binary-encounter-Bethe (BEB) theory on G0W0 levels//ωB97X-D3(BJ) run on gaseous Al(C5Me5)Me2, name: dimethyl(pentamethylcyclopentadienyl)aluminium (remark: this method missed its lab check) finished: peak total electron-impact ionization cross section = 37.0 Å²
DD-PBE0 on HSE06 geometries run on rutile TiO2, Ru(Ti) center, charge 0, spin 1, about D2h symmetry, nucleus: O with 3 Ti at 1.94 to 1.98 Å, 4.58 Å from the atom with the most spin, mean of 8 alike finished: isotropic ¹⁷O hyperfine coupling a = -0.11 MHz, axial ¹⁷O hyperfine coupling b (A∥ = a + 2b) = -0.27 MHz, quadrupole coupling eQVzz/h of ¹⁷O = 1.45 MHz, net spin on the atom (in its Voronoi cell) = 0.002 electrons
r2SCAN+rVV10 run on α-cristobalite SiO2(101) with 4.9 single silanols per nm², band of the bend of CH bonded to two C and Hf (the 5th highest in wavenumber of 6 such; 4 modes per cell) at the reacting site before the step O-Hf(C5H5)2Cl* + H2O → O-Hf(C5H5)2(OH)* + HCl (earlier: HfCp2Cl2 binds at O-H and loses Cl as HCl), 1.6 nm² cell (remark: not checked against measurements) finished: infrared intensity (per cell, field normal to the surface) = 46 km/mol
HSE06 on r2SCAN geometries run on amorphous Ga-Zn oxide (Ga:Zn = 1:1), Ga atom (bonded to 4 O; to 5 O without the defect; 2.63 Å from the defect) at an O vacancy (charge +2; the missing O was bonded to 2 Ga and 1 Zn; nearest metals Zn at 1.6 Å, Ga at 2.2 Å, Ga at 2.6 Å, Zn at 3.2 Å and Ga at 3.3 Å) (remark: such values missed their lab check; a learned potential made the glass; includes a lasting rearrangement of the glass) finished: quadrupole coupling C_Q of ⁷¹Ga = 15.9 MHz
GGA-PBEsol run on bare monoclinic HfO2 (-111) slab, band of the antisymmetric Hf-O stretch of O bonded to four Hf (mixed with the antisymmetric Hf-O stretch of O bonded to three Hf; one mode per cell) at the reacting site after the step HfCl4 → HfCl3* + Cl*, 1.3 nm² cell (remark: such values missed their lab check in r2SCAN+rVV10; the product may have lower forms; less sure, as it couples to atoms that were held) finished: harmonic wavenumber = 448 cm-1
transition-state theory on rev-vdW-DF2//r2SCAN+rVV10 run on slab of Ge(111) whose top-layer atoms are each capped with one H, etch step (*Ge)Ge(OH)3 + H2O(g) → *GeH + Ge(OH)4(g) (H2O breaking the last Ge-Ge back bond), 1.25 nm² cell (remark: r2SCAN+rVV10 missed its lab check on barriers) finished: log10 of the rate of crossing the barrier in s⁻¹ (from the gas at 1 Torr, per free site, 25 °C) = -19.6, log10 of the rate of crossing the barrier in s⁻¹ (from the gas at 1 Torr, per free site, 250 °C) = -10.4, log10 of the rate of crossing the barrier in s⁻¹ (from the gas at 1 Torr, per free site, 600 °C) = -5.4, log10 of the rate constant of crossing the barrier in s⁻¹ (from the adsorbed state, 25 °C) = -16.1, log10 of the rate constant of crossing the barrier in s⁻¹ (from the adsorbed state, 250 °C) = -3.9, log10 of the rate constant of crossing the barrier in s⁻¹ (from the adsorbed state, 600 °C) = 2.5
HSE06 on r2SCAN geometries run on amorphous In-Zn oxide (In:Zn = 1:5), Zn atom (bonded to 4 O; 3.37 Å from the defect) at an O vacancy (charge 0; the missing O was bonded to 1 In and 3 Zn; nearest metals Zn at 1.7 Å, Zn at 1.9 Å, Zn at 2.0 Å, In at 2.6 Å and Zn at 3.1 Å) (remark: such values missed their lab check; a learned potential made the glass; it may ionize in a larger cell) finished: quadrupole coupling C_Q of ⁶⁷Zn = -7.7 MHz
r2SCAN+rVV10 run on hydroxylated β-Ga2O3(010) surface (5.8 terminal OH nm⁻², 5.8 bridging OH nm⁻²), reaction O-GaEt2* + O → O-GaEt(CH2CH2)* + OH (hydrogen abstraction by a radical; following O-H* + GaEt3 → O-GaEt2* + C2H6; the grafted Ga is bonded to one O and one OH of the surface), 1.37 nm² cell finished: zero-point correction to the reaction energy (from the separated reactants to the separated products) = -0.12 eV